A (010)-oriented film of AlZn2Au2 (roughly 14 angstroms thick, using the ordered phase's crystallographic axes, outermost gold atoms replaced by nickel) was studied in WC (remark: doubtful: the cells may differ in a second way, such as a distortion that only some of them made, so their differences needn't come from the stated change), where its density of states within about 0.2 eV of the Fermi energy equals 0.338 states/eV per atom.
Within r²SCAN, a two-dimensional (2D) nanosheet of ReW2S4Se2 (space group Cm) (2 layers thick) is found to have a density of states within about 0.2 eV of the Fermi energy of 0.485 states/eV per atom.
a (100)-oriented NiTaSi surface (space group Pnma) (slab thickness = 6.2 Å) was studied in MVS, where its density of states within about 0.2 eV of the Fermi energy equals 0.873 states/eV per atom.
The (101) surface of Zr3RuFe2 (space group P4/mmm) (6.0 Å film) was studied in r²SCAN, where its density of states within about 0.2 eV of the Fermi energy equals 0.702 states/eV per atom, its spin polarisation near the Fermi level equals -16.92 % and its maximum spin magnetic moment on a single atom equals 2.905 μ_B.
Within GGA-PBEsol, a (010)-oriented BiAg5Te6 surface (space group C2/m) (slab thickness = 12.4 Å) is found to have a density of states within about 0.2 eV of the Fermi energy of 0.563 states/eV per atom.
Within HISS, the (110) surface of HfZr2Cu (space group P4/mmm) (6.7 Å film) is found to have a density of states within about 0.2 eV of the Fermi energy of 1.062 states/eV per atom.
The (11-20) surface of Sn2Si7C (space group R3m) (7.7 Å film) was studied in LDA, where its density of states within about 0.2 eV of the Fermi energy equals 0.339 states/eV per atom.
Within HSE, a (010)-oriented Zn5Pd surface (space group Amm2) (slab thickness = 5.6 Å) (remark: doubtful) is found to have a density of states within about 0.2 eV of the Fermi energy of 0.335 states/eV per atom.
Within GGA-PBEsol, the (001) surface of CaNiIn2 (space group Cmcm) (7.5 Å film) (remark: doubtful) is found to have a density of states within about 0.2 eV of the Fermi energy of 0.639 states/eV per atom.
InAuPdY (space group F-43m) was studied in HSE, where its density of states within about 0.2 eV of the Fermi energy equals 0.437 states/eV per atom and its mean carrier speed at the Fermi energy equals 7.821 10⁵ m/s.
Within HSE, a (0001)-oriented film of MoV4 (slab thickness ca. 9 Å, Miller indices {111} in the underlying cubic lattice, Ta substitution at the outermost V positions) is found to have a density of states within about 0.2 eV of the Fermi energy of 1.018 states/eV per atom.
Within GGA-PBEsol, the (0001) surface of Mg3ZnAl3 (space group P63/m) (11.7 Å film) is found to have a density of states within about 0.2 eV of the Fermi energy of 0.379 states/eV per atom.
Fe2Ir3Zn (space group P4/mmm) was studied in PBEsol+SOC, where its density of states within about 0.2 eV of the Fermi energy equals 0.940 states/eV per atom, its maximum spin magnetic moment on a single atom equals 1.726 μ_B and its magnitude of the largest atomic orbital magnetic moment equals 0.101 μ_B.
Within LDA, GaCa2Si (space group Amm2) is found to have a density of states within about 0.2 eV of the Fermi energy of 0.355 states/eV per atom and a mean carrier speed at the Fermi energy of 3.954 10⁵ m/s.
Within N12, a (110)-oriented Al4CoRh5 surface (space group P4/mmm) (slab thickness = 4.2 Å) is found to have a density of states within about 0.2 eV of the Fermi energy of 0.835 states/eV per atom, a spin polarisation near the Fermi level of -29.35 % and a maximum spin magnetic moment on a single atom of 1.799 μ_B.
SnIrS4 (space group P2/m) was studied in r2SCAN-L, where its density of states within about 0.2 eV of the Fermi energy equals 0.485 states/eV per atom.
Within GGA-PBEsol, the (100) surface of FeCu8 (space group I4/mmm) (7.6 Å film) (remark: not the ground state) is found to have a density of states within about 0.2 eV of the Fermi energy of 0.745 states/eV per atom and a maximum spin magnetic moment on a single atom of 2.733 μ_B.
Pd2TmSi2 (space group I4/mmm) was studied in HSE, where its density of states within about 0.2 eV of the Fermi energy equals 0.904 states/eV per atom, its spin polarisation near the Fermi level equals -52.94 % and its maximum spin magnetic moment on a single atom equals 1.278 μ_B.
Within r²SCAN, a (001)-oriented TaZr2Ge6 surface (space group C222) (slab thickness = 20.8 Å) is found to have a density of states within about 0.2 eV of the Fermi energy of 0.344 states/eV per atom.
Within HSE, a (110)-oriented InFeZr2 surface (space group P4/mmm) (slab thickness = 8.9 Å) is found to have a density of states within about 0.2 eV of the Fermi energy of 0.387 states/eV per atom, a spin polarisation near the Fermi level of 13.29 % and a maximum spin magnetic moment on a single atom of 2.346 μ_B.
Within GGA-PBEsol, Ge2SbTe4 (space group C2/m) is found to have a density of states within about 0.2 eV of the Fermi energy of 0.387 states/eV per atom, a Voigt–Reuss–Hill shear modulus of 15.38 GPa, a VRH-averaged elastic modulus E of 40.66 GPa, a νH of 0.322, a longitudinal wave velocity of the polycrystalline aggregate of 3.059 km s⁻¹ and a S-wave velocity of the polycrystalline material of 1.567 km s⁻¹.
a (11-20)-oriented Sn4AuNi2 surface (space group R-3m) (slab thickness = 4.2 Å) was studied in r2SCAN+rVV10 (remark: doubtful), where its density of states within about 0.2 eV of the Fermi energy equals 0.489 states/eV per atom.
Within r²SCAN, a (110)-oriented ZnScMg2 surface (space group P4mm) (slab thickness = 13.3 Å) is found to have a density of states within about 0.2 eV of the Fermi energy of 0.686 states/eV per atom.
Within GGA-PBEsol, a (101)-oriented NbTi4Ge3 surface (space group I4/mcm) (slab thickness = 11.3 Å) is found to have a density of states within about 0.2 eV of the Fermi energy of 0.995 states/eV per atom.